{"compound": "hafnium zinc silicide (HfZnSi)", "space_group": "No. 139", "method": "r²SCAN", "net magnetic moment μ [μB per atom]": 0.00}
{"compound": "vanadium oxide (V4O5)", "space_group": "No. 87", "method": "HSE", "formation energy from the elements [eV/atom]": -2.63}
{"compound": "RbNaLiTlF6", "space_group": "P21/c", "method": "r²SCAN", "bulk elastic modulus [GPa]": 36}
{"compound": "Al23VTe13S23", "space_group": "No. 1", "method": "r²SCAN", "formation energy from the elements [eV/atom]": -0.99}
{"compound": "GaAsO4", "space_group": "No. 63", "method": "G0W0@r2SCAN (with r2SCAN's spin-orbit coupling added)", "theoretical lowest direct energy gap at the G0W0 level including spin–orbit interaction [eV]": 5.09, "theoretical offset of the smallest direct gap above the band gap in G0W0 with SOC [eV]": 0.13}
{"compound": "scandium zirconium carbide (Sc3Zr6C8)", "space_group": "No. 1", "system": "helium interstitial defect (He(i))", "method": "DFT-LDA", "He–host binding energy for a single guest atom [eV]": -0.46, "ΔV_rel(He_i) [Å³]": 2.2, "He-induced change in net cell magnetic moment (one atom added) [μB]": 0.76}
{"compound": "Ba11As4Se5", "space_group": "No. 5", "method": "r²SCAN", "atomic volume [Å³/atom]": 36.4}
{"compound": "Os4PoTe7", "space_group": "No. 146", "method": "r2SCAN+rVV10", "formation energy from the elements [eV/atom]": -0.09}
{"compound": "molybdenum nickel boride (Mo2Ni21B6)", "space_group": "No. 225", "method": "r²SCAN", "crystal density [g cm⁻³]": 8.82, "ΔE vs. competing phases [meV atom⁻¹]": 4, "crystal binding energy relative to isolated atoms [eV/atom]": 5.25, "DOS(EF) [per eV per atom]": 0.58}
{"compound": "Pd-Cu-In compound PdCuIn2", "space_group": "No. 194", "method": "rev-vdW-DF2", "net magnetic moment μ [μB per atom]": 0.00}
{"compound": "Rb2Ni2C6O15", "space_group": "No. 167", "method": "r2SCAN+U", "modulus of elasticity in shear [GPa]": 13, "tensile modulus [GPa]": 36}
{"compound": "BaO2", "space_group": "Pa-3", "system": "(201) surface", "method": "r2SCAN+rVV10", "remark": "perhaps lowered by a distortion", "surface energy per unit area [J/m2]": 0.41}
{"compound": "Sr-Ni-Cu compound Sr2NiCu", "space_group": "No. 38", "method": "r²SCAN", "atomic volume [Å³/atom]": 26.9}
{"compound": "Fe8SnSe18", "space_group": "P21", "method": "HSE", "theoretical band gap [eV]": 0.85}
{"compound": "perovskite GdTiO3", "system": "(100) slab", "method": "r2SCAN+U", "anion-site hydrogen adsorption energy ΔE_ads [eV]": 0.67}
{"compound": "KGaOS", "space_group": "No. 63", "method": "r2SCAN+rVV10", "net magnetic moment μ [μB per atom]": 0.00}